formula & space group & functional & remark & magnetization M [μ_B/atom] \\
\hline
AlCo3Lu2 & R-3m, No. 166 & r²SCAN & the magnetic order is undecided & 0.6 \\
ReV7Cu8O32 & Cm, No. 8 & r2SCAN+U+rVV10 & the magnetic order is undecided & 0.0 \\